We ran DFT (r2SCAN) on the Rb-Ag-Au compound RbAg2Au3 [P6/mmm, hexagonal] and found that its total magnetic moment per atom is 0.0 μB/atom. We ran HSEsol on TmTh2Pt2AgPbSn2 [P3m1] (remark: 4f moments left out) and found that its total magnetic moment per atom is 0.0 μB/atom.